Simulation summary

PBEsol+SOC run on GdNiAl [P-62m, hexagonal] finished: average DOS within approximately ±0.2 eV of the Fermi level = 0.793 states/eV per atom, maximum local spin moment = 6.774 μB, maximum on-site orbital magnetic moment (absolute value) = 0.038 μB
r²SCAN run on Sc4Pt2AgZn (11-20) [R-3m, rhombohedral], 9.3 Å thin film finished: average DOS within approximately ±0.2 eV of the Fermi level = 0.787 states/eV per atom
GGA-PBEsol run on BaCaZn, (110) film, roughly 11 Å in thickness, outermost Ba sites occupied by Sr finished: average DOS within approximately ±0.2 eV of the Fermi level = 0.998 states/eV per atom
GGA-PBEsol run on CaLa2Zn (110) [P4mm, tetragonal], 10.3 Å thin film finished: average DOS within approximately ±0.2 eV of the Fermi level = 1.220 states/eV per atom
HSE run on SnTe3 [P4/nmm, tetragonal] finished: average DOS within approximately ±0.2 eV of the Fermi level = 0.375 states/eV per atom
HISS+SOC run on Sc2GeS [R-3m], (10-10) surface, 4.3 Å film finished: average DOS within approximately ±0.2 eV of the Fermi level = 0.253 states/eV per atom
HSE run on V2MoMn, (110) film, roughly 8 Å in thickness, outermost Mn sites occupied by Co (remark: doubtful) finished: average DOS within approximately ±0.2 eV of the Fermi level = 0.628 states/eV per atom
rSCAN run on BaIr2B2 [I4/mmm, tetragonal] finished: average DOS within approximately ±0.2 eV of the Fermi level = 0.235 states/eV per atom
GGA-PBEsol run on Hf4Pd (110) [I4/mmm, tetragonal], 4.5 Å thin film finished: average DOS within approximately ±0.2 eV of the Fermi level = 1.046 states/eV per atom
r²SCAN run on MgLa2 (110) [P4/mmm, tetragonal], 7.9 Å thin film finished: average DOS within approximately ±0.2 eV of the Fermi level = 1.245 states/eV per atom
rev-vdW-DF2 run on Ti2Zn5Si [Pbam], (100) surface, 8.2 Å film finished: average DOS within approximately ±0.2 eV of the Fermi level = 0.668 states/eV per atom
HSE run on Ti5Sb3 [I4/mcm], (101) surface, 9.6 Å film finished: average DOS within approximately ±0.2 eV of the Fermi level = 0.498 states/eV per atom